Calculated properties

We ran r2SCAN + SOC on conduction electrons in Th2N2S [P-3m1] and found that its Seebeck coefficient at 300 K (doping 1e+18 per cm³) is -449 μV/K, its Seebeck coefficient at 300 K (doping 1e+19 per cm³) is -256 μV/K, its Seebeck coefficient at 300 K (doping 1e+20 per cm³) is -96 μV/K and its Seebeck coefficient at 300 K (doping 1e+21 per cm³) is -44 μV/K.
We ran r2SCAN + SOC on mobile holes (h⁺) in fibrous red phosphorus and found that its Seebeck coefficient at 300 K (doping 1e+18 per cm³) is 553 μV/K, its Seebeck coefficient at 300 K (doping 1e+19 per cm³) is 358 μV/K, its Seebeck coefficient at 300 K (doping 1e+20 per cm³) is 186 μV/K and its Seebeck coefficient at 300 K (doping 1e+21 per cm³) is 61 μV/K.
We ran r2SCAN + SOC on conduction electrons in cadmium beryllium selenide CdBeSe2 [Cm] and found that its Seebeck coefficient at 300 K (doping 1e+18 per cm³) is -277 μV/K, its Seebeck coefficient at 300 K (doping 1e+19 per cm³) is -110 μV/K and its Seebeck coefficient at 300 K (doping 1e+20 per cm³) is -29 μV/K.
We ran r2SCAN + SOC on electrons in 3R-MoSeS [R3m] (remark: The undoped crystal's own electrons and holes change the coefficient by 10 μV/K or more up to 10¹⁸ per cm³ at 900 K, and the second set's often at heavier doping and lower temperature too. Those values hang on the gap, and on giving electrons and holes the same relaxation time. r2SCAN usually makes a gap too narrow. HSE06 gives these bands a gap of 1.34 eV) and found that its Seebeck coefficient at 300 K (doping 1e+18 per cm³) is -611 μV/K, its Seebeck coefficient at 300 K (doping 1e+19 per cm³) is -415 μV/K, its Seebeck coefficient at 300 K (doping 1e+20 per cm³) is -236 μV/K and its Seebeck coefficient at 300 K (doping 1e+21 per cm³) is -94 μV/K.